First-principles data

Compound; Space group; Theory; Result
Tl2PtAs2S6; P-3; r2SCAN+rVV10; "basal-plane hole effective mass 1.4 m₀; hole effective mass along [001] 2.6 m₀"
Nb3SBr7; P3m1; r2SCAN+rVV10; "electron mass m* in the basal (ab) plane 8.4 m₀; conduction-band effective mass along c 1.4 m₀"
monoclinic C₁₈H₁₁BF₂N₂O₂; P2₁; r2SCAN+rVV10; "average Bader charge of C 0.20 e; average Bader charge of H 0.10 e; average Bader charge of B 2.46 e; average Bader charge of O -1.24 e; average Bader charge of N -1.43 e; average Bader charge of F -0.86 e"
tetragonal Ca₃Ni₄Si₄N₃; I4/mmm; r2SCAN; "dip position in the reflection spectrum 410 nm; reflectance at the dip minimum 28 %"
orthorhombic Sr₂Au₂Al; Fdd2; r2SCAN; ρ × λ (worst axis) 42.8 ×10⁻¹⁶ Ω m²
rhombohedral Y₈GaSe₄S₃; R3̄m; r2SCAN; "C11 146 GPa; C12 41.8 GPa; C13 57.3 GPa; C33 130 GPa; C44 68.2 GPa; C14 -23.9 GPa"
orthorhombic Rb₅Nb₂S₄Br₉; Immm; r2SCAN+rVV10; energy separation between the two highest valence bands 0.76 eV
AlVO4; Pnc2; r2SCAN; formation energy -2.80 eV/atom
monoclinic LaPd₂Sn₂; P2₁/m; r2SCAN; "volume-normalised absorption cross-section of a small spherical particle in water over 400–700 nm 24 μm²/μm³; volume-normalised absorption cross-section of a small spherical particle in water over 700–1350 nm 6.9 μm²/μm³"
trigonal K₃PaTa₂O₉; P3̄m1; r2SCAN; "density-of-states mass of conduction electrons 4.0 m₀; N_C (300 K) 2e+20 per cm³; energy separation to the next conduction band 0.00 eV; effective mass of a hole (m*_h) 2.1 m₀; m*_DOS,h 8.3 m₀; effective density of states in the valence band at room temperature 6e+20 per cm³"
rhombohedral Na₄CoIr₃S₈; R3̄m; r2SCAN; energy separation between the two highest valence bands 0.16 eV
trigonal RbTlUCl₆; P3̄1c; r2SCAN+U; "U 5f PDOS per atom integrated over occupied states 2.7; mean energy of the filled uranium 5f states measured from the valence band edge -0.82 eV; Cl 3p PDOS per atom integrated over occupied states 5.4; mean energy of the filled chlorine 3p states measured from the valence band edge -2.44 eV"